Simulation summary

Within non-SCC DFTB (tight binding), SiO2 (Ima2) (+1.5% biaxial strain in the (001) plane) is found to have an E$_{strain}$ of 3.270 meV/atom and a mean in-plane stress σ$_{∥}$ (positive = tensile) of 2.074 GPa.

A 2D sheet of ReWS$_{4}$ (+1% uniaxial strain along a shortest lattice vector) was studied in MACE-MPA-0 (machine-learned potential), where its E$_{strain}$ equals 0.873 meV/atom and its 2D uniaxial stress σ (positive in tension) equals 0.928 N/m.

Within GGA-PBEsol, ZrNb3Si2Ge2 (Pmm2) (+1.6% biaxial strain in the (001) plane, other dimensions held) (remark: doubtful) is found to have an E$_{strain}$ of 11.05 meV/atom.

Ti$_{2}$GeO$_{6}$ (C222, No. 21) (+1.2% uniaxial strain along [100]) was studied in CHGNet 0.3.0 (machine-learned potential), where its E$_{strain}$ equals 0.285 meV/atom and its uniaxial stress (tension positive) equals 0.395 GPa.

Within PET-OMat-S (machine-learned potential), GaTlSeTe (Fmmm, No. 69) (+2% uniaxial strain along [100]) is found to have an E$_{strain}$ of 2.358 meV/atom and a uniaxial stress (tension positive) of 1.231 GPa.

Within GGA-PBEsol, Sc2InGaN4 (P21/m) (-2.4% biaxial strain in the (001) plane) (remark: doubtful) is found to have an E$_{strain}$ of 19.04 meV/atom.

Within GGA-PBEsol, GeSi$_{5}$ (Imm2, No. 44) (+2% uniaxial strain along [001]) is found to have an E$_{strain}$ of 2.991 meV/atom and a uniaxial stress (tension positive) of 2.384 GPa.

Sn$_{2}$Ag$_{3}$Ni$_{3}$ (P$\bar{4}$m2, No. 115) (-1% biaxial strain in the (110) plane) was studied in PET-OMat-S (machine-learned potential), where its E$_{strain}$ equals 0.475 meV/atom and its mean in-plane stress σ$_{∥}$ (positive = tensile) equals -0.461 GPa.

Within PET-OMAD-S (machine-learned potential), AlIn3O6 (R3) (-2% biaxial strain in the (10-10) plane) is found to have an E$_{strain}$ of 8.015 meV/atom and a mean in-plane stress σ$_{∥}$ (positive = tensile) of -5.582 GPa.

SnSi5C6 (C2) (+0.8% biaxial strain in the (100) plane) was studied in SevenNet-0 (machine-learned potential), where its E$_{strain}$ equals 1.933 meV/atom and its mean in-plane stress σ$_{∥}$ (positive = tensile) equals 3.396 GPa.

potassium chromium trifluoride (KCrF$_{3}$) (C2/m, No. 12) (-0.8% biaxial strain in the (001) plane) was studied in PET-OMat-S (machine-learned potential), where its E$_{strain}$ equals 0.665 meV/atom and its mean in-plane stress σ$_{∥}$ (positive = tensile) equals -0.874 GPa.

HfSSe (R3m, No. 160) (+1.2% uniaxial strain along [1-100]) was studied in PET-OMat-S+D3(BJ) (machine-learned potential), where its E$_{strain}$ equals 0.945 meV/atom and its uniaxial stress (tension positive) equals 1.215 GPa.

zinc hexafluorostannate (ZnSnF$_{6}$) (Pm, No. 6) (+2% biaxial strain in the (100) plane) was studied in SevenNet-0+D3(BJ) (machine-learned potential), where its E$_{strain}$ equals 2.841 meV/atom and its mean in-plane stress σ$_{∥}$ (positive = tensile) equals 1.655 GPa.

Within SevenNet-0 (machine-learned potential), VNbP$_{2}$ (Imm2, No. 44) (-3% biaxial strain in the (001) plane) is found to have an E$_{strain}$ of 22.62 meV/atom and a mean in-plane stress σ$_{∥}$ (positive = tensile) of -8.057 GPa.

Within PET-OMat-S (machine-learned potential), SrFePt (Imma) (-1.2% uniaxial strain along [100]) is found to have an E$_{strain}$ of 0.914 meV/atom and a uniaxial stress (tension positive) of -1.274 GPa.

SnSi2 (I4/mmm) (-1.5% biaxial strain in the (110) plane) was studied in GGA-PBEsol (remark: doubtful), where its E$_{strain}$ equals 4.814 meV/atom.